PBEsol predicts that Pd2Al3 (P63/mmc) has a formation energy of -0.6 eV per atom.
r²SCAN gives SrSnV2O8 (P-3m1) (remark: doubtful: the cell's symmetry or starting geometry may have kept it from a lower structure) a hole mass (harmonic mean over directions) of 1.972 m_e.
PBEsol predicts that In2GaAl2Sb5 (I-4m2) has an elastic Debye temperature of 234.6 K.
LDA gives YSH (P-6m2) a formation energy of -1.8 eV per atom.
optB88-vdW predicts that Ti3Ni3PtBi4 (Cm) (remark: doubtful: it includes the strain energy of another functional's geometry) has a formation energy of -0.2 eV per atom.
MACE-MPA-0 (machine-learned potential) predicts that MgBeZn2Se4 (I-42m) has a lowest optical phonon at the zone centre (negative if imaginary) of 75.88 cm⁻¹.
PBEsol predicts that ZnRh7 (Fm-3m) has a formation energy of -0.1 eV per atom.
HSE06 predicts that MgS (P42/mnm) has a computed smallest direct gap of 4.516 eV.
PBEsol gives ZrTi2C3 (Immm) ([100]–[001] shear strain: +1.2%) a density of states within about 0.2 eV of the Fermi level of 0.153 states/eV per atom, an energy relative to the unstrained cell of 0.984 meV/atom and a shear stress of 2.416 GPa.
r²SCAN predicts that Cu3Se2 (R32) (at a pressure of 12 GPa) has a change in volume of -10.91 %.
r²SCAN predicts that ScGaAl2O6 (P-3m1) has a computed band gap of 4.1 eV.
PBEsol predicts that ErNiAs (F-43m) (remark: without LO-TO splitting) has a highest zone-center phonon frequency of 181 cm⁻¹.
SevenNet-0 (machine-learned potential) predicts that La4PS7 (P-4m2) has a volume of 23 Å³ per atom.
optPBE-vdW gives TiNbCo2Cu (Ama2) (remark: doubtful: it includes the strain energy of another functional's geometry) an energy relative to the Pmc21 order of -2.541 meV/atom.
MACE-MPA-0 (machine-learned potential) predicts that PbMg2Cl6 (P-31m) has a shear modulus (Hill average) of 14.57 GPa, a Young's modulus (Hill average) of 37.82 GPa, an elastic constant C11 of 54.99 GPa, an elastic constant C12 of 24.90 GPa, an elastic constant C13 of 21.21 GPa and an elastic constant C33 of 40.86 GPa.
PBEsol gives SrMgAg5 (I-4m2) a bulk modulus of 72 GPa.